Task: estimate the r2SCAN meta-GGA result for Cu2SiSe3 in Imm2.
Answer: theoretical VBM–CBM gap 0.00 eV

Q: What does r²SCAN, of the electrons alone give for Cs2CaCl4 in I4/mmm?
A: The n_max − n_min is 0.001 and the refr. index is 1.583.

Task: estimate the r²SCAN+rVV10 result for Cs2BaTe2 in P-3m1.
Answer: calculated density 4.44 g/cm3, decomposition energy ΔE_d (compound minus competing phases) 111 meV per atom and cohesive energy of the solid 3.25 eV/atom

Q: What does r2SCAN meta-GGA give for TaP in I4_1md (remark: only rough, in a semimetal)?
A: The ω_p,mid/ω_p,max (principal values) is 1.

Task: estimate the r2SCAN meta-GGA result for Hg2Ge2O5 in C2.
Answer: ΔH_f -1.26 eV/atom

Q: What does DD-r²SCANH with spin-orbit coupling give for CaAl2Te4 in I-4?
A: The DD-r²SCANH E_g(min. direct) − E_g(fundamental) is 0.14 eV.

Task: estimate the r²SCAN+rVV10 result for As4SeS4 in C2/c.
Answer: theoretical minimum direct band gap 1.67 eV

Task: estimate the DFT (PBEsol) result for BaPtCd2 in Cmcm.
Answer: logarithmic average phonon frequency ω_log 8.4 meV, London penetration depth λ_L in the clean limit 59 nm, ξ_clean 3115 nm and electron–phonon coupling constant times mean square phonon energy 39 meV²

Task: estimate the r2SCAN meta-GGA result for AsSeI in Pmn2_1 (gap: own, wavelength: 589, thickness: 500).
Answer: birefringence at 589 nm 2.063

Task: estimate the a learned potential, which relaxed it where DFT didn't result for Lu2PtCS2 in Immm.
Answer: volume after relaxation with a machine-learning potential only 17.09 Å³ per atom, formation energy ΔE_f predicted by a machine-learned interatomic potential (MLIP) for its own relaxed structure -1.263 eV/atom and ML-predicted energy above hull at the ML-relaxed geometry 394 meV per atom

Q: What does r²SCAN, of the electrons alone, at long wavelengths give for UO3 in Pm-3m?
A: The n_max − n_min is 0.000 and the refr. index is 2.411.

Task: estimate the r²SCAN+rVV10 result for HfCuSi2 in P4/nmm.
Answer: ΔH_f -0.50 eV/atom